Computed values

* ferroelectric orthorhombic (Pca2_1) Hf0.5Zr0.5O2(001) sandwiched between short-circuited Si-terminated WSi2(001) electrodes, 8 cation planes thick, ordered alloy, tetragonal WSi2 strained to fit the film, abrupt single-domain model, polarization counted from cubic fluorite, polarized from bottom to top, with one O moved from the film's outermost layer into the electrode at the bottom interface, one per 53 Å², neutral cell: r2SCAN+rVV10 (remark: not checked against measurements) relaxed vacancy–W nearest-neighbor distance 2.33 angstrom, relaxed vacancy–Si nearest-neighbor distance 2.15 angstrom, relaxed vacancy–O nearest-neighbor distance 2.46 angstrom, relaxed vacancy–Hf nearest-neighbor distance 2.35 angstrom, distance from the moved O to the nearest W (after relaxation) 2.11 Å, distance from the moved O to the nearest Si (after relaxation) 1.81 Å